{"formula": "LuO4Y", "sg": "Cm", "xc": "DFT (PBEsol)", "reciprocal of the direction-averaged inverse hole effective mass [mₑ]": 1.971}